r2SCAN on HSE06 geometries predicts that S_N–Zn_Al in wurtzite aluminum nitride (charge +1, spin 1/2, about Cs symmetry, nucleus: Al with 4 N at 1.89 Å, 2.87 Å from the atom with the most spin) (remark: the isotropic part lacks core polarization) has an a_iso(²⁷Al) of 4.99 MHz and a ²⁷Al dipolar hyperfine coupling b (A_∥ = a_iso + 2b) of 0.36 MHz.
PBEsol on HSE06 geometries predicts that Ge_Al–O_i in α-alumina (charge 0, spin 1/2, about C1 symmetry, nucleus: Al with 7 O at 1.87 to 2.12 Å, 2.01 Å from the atom with the most spin) (remark: this charge is never the stable one; the isotropic part lacks core polarization) has an a_iso(²⁷Al) of -19.9 MHz and a ²⁷Al dipolar hyperfine coupling b (A_∥ = a_iso + 2b) of -0.95 MHz.
DD-PBE0 on HSE06 geometries gives Al_Zr–Hf_Zr in monoclinic zirconia (charge 0, spin 1/2, about C1 symmetry, nucleus: Al with 6 O at 1.85 to 2.11 Å, part of the defect, 2.11 Å from the atom with the most spin) (remark: a lower, rearranged state exists; the isotropic part lacks core polarization) an a_iso(²⁷Al) of -14.9 MHz and a ²⁷Al dipolar hyperfine coupling b (A_∥ = a_iso + 2b) of 0.84 MHz.
DD-PBE0 on HSE06 geometries predicts that Al_Hf–Ta_Hf in m-hafnium oxide (charge -1, spin 1/2, about C1 symmetry, nucleus: Al with 6 O at 1.85 to 2.10 Å, part of the defect, 3.76 Å from the atom with the most spin) (remark: the isotropic part lacks core polarization) has an a_iso(²⁷Al) of 3.86 MHz and a ²⁷Al dipolar hyperfine coupling b (A_∥ = a_iso + 2b) of 0.48 MHz.